Computed values

Ba$_2$HgH$_6$ (space group I4/mmm, No. 139)
functional: PET-OMAD-S (machine-learned potential)
formation energy: -0.3 eV/atom